{"formula": "Mn3InC", "sg": "Pm-3m", "case": "(100) surface", "xc": "DFT (r2SCAN)", "specific surface energy [J/m^2]": 1.39}
{"formula": "(201) Ti2Si surface", "sg": "I4/mcm", "xc": "DFT (PBEsol)", "specific surface energy [J/m^2]": 2.55}
{"formula": "(10-12) Lu2Se surface", "sg": "P63/mmc", "xc": "DFT (r2SCAN)", "specific surface energy [J/m^2]": 1.00}
{"formula": "(011) ZrBe8Sn7As12P4 surface", "sg": "P1", "xc": "DFT (r2SCAN)", "remark": "perhaps lowered by a distortion", "specific surface energy [J/m^2]": 0.92}
{"formula": "(331) MnPtZn2 surface", "sg": "Fm-3m", "xc": "DFT (r2SCAN)", "specific surface energy [J/m^2]": 1.45}
{"formula": "(113) Hf3CoGe3 surface", "sg": "C2/m", "case": "without spin polarization", "xc": "DFT (r2SCAN)", "specific surface energy [J/m^2]": 1.69}
{"formula": "(111) Sb5Se8 surface", "sg": "F-43m", "xc": "DFT (r2SCAN)", "specific surface energy [J/m^2]": 0.15}
{"formula": "(21-31) Mn3TeO6 surface", "sg": "R-3", "xc": "DFT (r2SCAN)", "specific surface energy [J/m^2]": 0.62}